First-principles data

formula & case & functional & maximum Cl-Hf-Cl angle [deg] \\
\hline
gaseous HfCl4(C2H4)⁻ & doublet, anion of: tetrachloro(ethylene)hafnium & ωB97X-D3(BJ) & 171 \\